Ga6LaPd (space group P4/mmm); r2SCAN meta-GGA; cell volume per atom: 19.0 Å³ per atom
MgHf2Ag (space group P4mm); r2SCAN meta-GGA; Drude plasma energy ħΩ_p: 3.89 eV; Fermi velocity vF (rms): 6.17 ×10⁵ m/s; interconnect figure of merit ρλ: 21.1 ×10⁻¹⁶ Ω m²; plasma frequency along the direction where it is lowest: 3.67 eV; maximum Drude plasma frequency: 3.99 eV; product of resistivity and electron mean free path along the most favourable axis: 20.5 ×10⁻¹⁶ Ω m²